Zr2AsN (space group P4/mmm) was studied in PET-OMAD-S (machine-learned potential), where its highest Gamma-point phonon wavenumber of the calculated cell equals 365.3 1/cm.
Neutral antisite Bi on the Y sublattice (Bi_Y) in Bi1 O8 Sb1 Y2 (space group Cmmm, #65) (calculated in a cell of 24 atoms) was studied in GGA-PBEsol, where its mean outward displacement of first-shell atoms from the defect site equals 0.026 Å and its displacement d_max of the most displaced host atom equals 0.052 Å.
Within HSE, substitutional W on the Te site (W_Te) in α-TeO2 (on 1 of 8 sublattice sites) is found to have a computed widest band gap in the vicinity of the Fermi level of 1.297 eV, a computed energy gap between occupied and unoccupied states of 1.272 eV and a M_tot per cell of 2 μ_B. Experiment gives undoped TeO2 (P41212) an optical gap of 3.5 eV.
The (10-10) facet of Al1 Cu2 (space group P-3m1, #164) (14.2-Å-thick slab) was studied in r²SCAN, where its mean nearest-neighbour distance equals 2.486 Å, its film thickness measured between the outermost atomic centers equals 12.36 Å and its minimum nearest-neighbour distance equals 2.450 Å.